First-principles data

According to r2SCAN, the (011) surface of Sc4GeS2 (Cmcm) has a surface energy of 1.1 J/m2.
At the r2SCAN level, the (110) surface of Heusler Co2TiSn (Fm-3m) shows a surface energy of 2.0 J/m2.
According to r2SCAN+rVV10, the (20-1) surface of Rb₂GeSe₃ (C2/m, No. 12) has a surface energy of 0.3 J/m2.
At the r2SCAN level, the (01-12) surface of Cu₂Zn intermetallic (P-3m1, No. 164) shows a surface energy of 1.4 J/m2.
At the r2SCAN level, the (100) surface of CdBeGe2N4 (I-4) shows a surface energy of 1.8 J/m2.
At the r2SCAN level, the (01-11) surface of lanthanum scandium oxide (La₂Sc₂O) (P-3m1, No. 164) shows a surface energy of 0.8 J/m2.
At the r2SCAN+rVV10 level, the (010) surface of Hf₂Sb₃Te (Pnnm, No. 58) shows a surface energy of 0.8 J/m2.
At the r2SCAN level, the (111) surface of Ca2ScSbO6 (P21/c) shows a surface energy of 1.5 J/m2.
According to r2SCAN, the (10-14) surface of radium zinc oxide (Ra₃ZnO₄) (R-3c, No. 167) has a surface energy of 0.6 J/m2.
According to r2SCAN, the (10-10) surface of ZrFe₃ intermetallic (P6₃/mmc, No. 194) has a surface energy of 2.3 J/m2.
At the r2SCAN level, the (314) surface of MgZr3Zn4 (I4/mmm) shows a surface energy of 1.7 J/m2.
At the r2SCAN level, the (331) surface of pyrochlore Y₂Mn₂O₇ (remark: may be polar) shows a surface energy of 1.5 J/m2.
At the PBEsol level, the (111) surface of Li6Au (Cmcm) shows a surface energy of 0.6 J/m2.
According to r2SCAN, the (001) surface of Gd2CuO4 (I4/mmm) has a surface energy of 1.3 J/m2.
According to r2SCAN, the (110) surface of niobium cobalt boride (Nb₂Co₂₁B₆) (Fm-3m, No. 225) has a surface energy of 2.9 J/m2.
At the r2SCAN level, the (111) surface of Li4BaPd2 (P42/mnm) shows a surface energy of 0.6 J/m2.